First-principles data

rhombohedral TaVC2 (space group R-3m), tungsten-for-tantalum substitution, 1 out of 7
functional: r2SCAN
density of states within about 0.4 eV of the Fermi level: 0.410 states/eV per atom

trigonal TaWC (space group P3m1), neutral tantalum-on-tungsten antisite, periodic cell with 27 atoms
functional: r2SCAN+SOC
density of states within about 0.4 eV of the Fermi level: 0.337 states/eV per atom

tetragonal Si5C3Ge2 (space group I-4m2)
functional: GFN1-xTB (tight binding)
density of states within about 0.4 eV of the Fermi level: 0.056 states/eV per atom

orthorhombic HfZrAs4 (space group Pmn2_1), neutral vacant arsenic site (next to 2 As, 2 Hf and 3 Zr), periodic cell with 24 atoms
functional: PBEsol
density of states within about 0.4 eV of the Fermi level: 0.301 states/eV per atom

TiMoN2 (space group P3m1), neutral N vacancy (site 1 of 4), 32-atom cell
functional: PBEsol
density of states within about 0.4 eV of the Fermi level: 0.487 states/eV per atom

trigonal Cr5Te8 (space group P-3m1)
functional: PW91
density of states within about 0.4 eV of the Fermi level: 0.432 states/eV per atom
spin polarisation near the Fermi level: 66.01 %
largest spin moment on one atom: 2.922 μB

ZrSnSe3S, sheet
functional: LDA
density of states within about 0.4 eV of the Fermi level: 0.187 states/eV per atom
energy of mixing from ZrSnSe4 and ZrSnS4 as such sheets: 3.122 meV/atom

ZrTiNb2B8 (space group Cmmm)
functional: PBE
density of states within about 0.4 eV of the Fermi level: 0.262 states/eV per atom
energy of mixing from ZrNb3B8 and ZrTi3B8 in the P6/mmm structure: -8.964 meV/atom

C14 ZrAl2 (space group P6_3/mmc), neutral vacant aluminum site (site 2 of 2), periodic cell with 36 atoms
functional: PBEsol
density of states within about 0.4 eV of the Fermi level: 0.513 states/eV per atom

HfC (space group P63/mmc), neutral C vacancy, 32-atom cell
functional: PBE
density of states within about 0.4 eV of the Fermi level: 0.150 states/eV per atom

C14 HfAl2
functional: AM05
remark: doubtful: the average over energy may be far from the value at the Fermi level itself, and can even change the other way
density of states within about 0.4 eV of the Fermi level: 0.361 states/eV per atom

monoclinic HfTa3O8 (space group C2/m)
functional: PBE
density of states within about 0.4 eV of the Fermi level: 0.442 states/eV per atom

hexagonal LaIrCd (space group P-62m)
functional: optB88-vdW
density of states within about 0.4 eV of the Fermi level: 0.527 states/eV per atom

monoclinic PtPdCd2 (space group C2/m), neutral cadmium-on-platinum antisite, periodic cell with 36 atoms
functional: r2SCAN
density of states within about 0.4 eV of the Fermi level: 0.390 states/eV per atom

rhombohedral NaLiSr6Ir2O12 (space group R32)
functional: PW91
density of states within about 0.4 eV of the Fermi level: 0.418 states/eV per atom
spin polarisation near the Fermi level: -46.25 %
largest spin moment on one atom: 1.062 μB

hexagonal Ta2NbN3 (space group P-6)
functional: LDA
density of states within about 0.4 eV of the Fermi level: 0.119 states/eV per atom